Calculated properties

r²SCAN+rVV10 predicts that the reaction O-H* + MoF6 → O-MoF5* + HF at a full inhibitor layer of ethanol (bound by EtOH + OH* → C2H5O* + H2O; 3.4 per nm²), less one molecule per cell, on amorphous SiO2 with 4.1 OH per nm² (1.45 nm² cell) (remark: not checked against measurements; one patch of a glass that a learned potential made; the slab has a lower form) has a transition-state energy relative to the separated reactants of 0.18 eV, an activation barrier relative to the adsorbed state of 0.54 eV, a ΔE_rxn (separated reactants → adsorbed products) of 0.08 eV and a reaction energy from the separated reactants to the separated products of -0.03 eV.